Calculated properties

When a free-standing (100) slab of monoclinic (P21/c) HfO2 with 12 cation layers (zero adsorbate coverage) is calculated with r²SCAN+rVV10 (remark: not checked against measurements), the mean bond length in cation layer 1 (counted from the surface, mean of both faces) is 2.074 Å, the mean bond length in cation layer 2 (counted from the surface, mean of both faces) is 2.121 Å, the mean bond length in cation layer 3 (counted from the surface, mean of both faces) is 2.126 Å, the mean bond length in cation layer 4 (counted from the surface, mean of both faces) is 2.125 Å, the mean bond length in cation layer 5 (counted from the surface, mean of both faces) is 2.125 Å and the mean bond length in cation layer 6 (counted from the surface, mean of both faces) is 2.125 Å.
We ran r²SCAN+rVV10 on a substrate-free Hf0.5Zr0.5O2 film 7 cation layers thick, cut parallel to the (011) plane of the non-polar Pbcn crystal (indexing cell: 4.9 × 5.7 × 5.2 Å, cation order: alternating Hf/Zr planes, adsorbates: none) (remark: not checked against measurements) and found that its mean bond length in cation layer 1 (counted from the face with the higher vacuum level) is 2.015 Å, its mean bond length in cation layer 2 (counted from the face with the higher vacuum level) is 2.066 Å, its mean bond length in cation layer 3 (counted from the face with the higher vacuum level) is 2.092 Å, its mean bond length in cation layer 4 (counted from the face with the higher vacuum level) is 2.084 Å, its mean bond length in cation layer 5 (counted from the face with the higher vacuum level) is 2.093 Å and its mean bond length in cation layer 6 (counted from the face with the higher vacuum level) is 2.070 Å.
We ran r²SCAN+rVV10 on a free-standing (010) slab of monoclinic (P21/c) ZrO2 with 6 cation layers (NH substituted for O on both faces, 1 per face per 27 Å² cell) (remark: not checked against measurements) and found that its mean bond length in cation layer 1 (counted from the surface, mean of both faces) is 2.116 Å, its mean bond length in cation layer 2 (counted from the surface, mean of both faces) is 2.148 Å and its mean bond length in cation layer 3 (counted from the surface, mean of both faces) is 2.138 Å.